Computed values

When triclinic ZnSn<sub>3</sub>O<sub>4</sub> in P-1, No. 2 is calculated with B3LYP (remark: doubtful: it includes the strain energy of another functional's geometry), the energy relative to the Pmm2 order with 35% unlike pairs is -9.017 meV/atom.